Simulation summary

Hf2S (P-3m1, no. 164)
functional: DFT (r2SCAN)
a-axis plasma energy: 3.0 eV
c-axis plasma frequency: 4.3 eV

Nb2O8ZnZr (P2, no. 3)
functional: DFT (r2SCAN)
remark: signs depend on the cell's orientation
piezoelectric coefficient d14: -13.6 pC/N
piezoelectric coefficient d16: -40.6 pC/N
piezoelectric coefficient d21: 0.3 pC/N
piezoelectric coefficient d22: -4.6 pC/N
piezoelectric coefficient d23: 0.2 pC/N
piezoelectric coefficient d25: -10.8 pC/N

CaSiSr (Pnma, no. 62), temperature: 300 K
functional: DFT (r2SCAN)
intragrain lattice thermal conductivity along a for a grain size of 100 nm: 1.6 W/m-K
b-axis lattice thermal conductivity of a single 100 nm grain: 1.9 W/m-K
lattice thermal conductivity along the c axis within a single 100 nm grain: 1.8 W/m-K

pyrochlore O7Pt2Tl2, temperature: 300 K
functional: DFT (r2SCAN)
50% quantile of the κ_L-weighted phonon frequency distribution: 49 cm-1
90% quantile of the κ_L-weighted phonon frequency distribution: 173 cm-1

BaMgS3Sr (Pnma, no. 62)
functional: r2SCAN+rVV10
F_vib(50 K): 34 meV per atom
F_vib(100 K): 30 meV per atom
F_vib(200 K): 12 meV per atom
F_vib(298 K): -17 meV per atom
F_vib(600 K): -148 meV per atom
F_vib(1000 K): -380 meV per atom

B2K2O6Zr (R-3m, no. 166), n-type carriers
functional: HSE06 with spin–orbit coupling
thermopower at 300 K for a doping level of 1e+18 cm⁻³: -502 μV K⁻¹
thermopower at 300 K for a doping level of 1e+19 cm⁻³: -306 μV K⁻¹
thermopower at 300 K for a doping level of 1e+20 cm⁻³: -131 μV K⁻¹
thermopower at 300 K for a doping level of 1e+21 cm⁻³: -36 μV K⁻¹

Ga2Al2Sb2O9 (Pbam)
functional: DFT (r2SCAN)
E above hull: 0.0 meV per atom
cohesive energy per atom: 5.18 eV/atom
crystal density: 5.30 g/cm³
DFT+SOC formation energy: -2.276 eV/atom

RbLuO2 (R-3m)
functional: DFT (r2SCAN)
average ħω_LO: 59 meV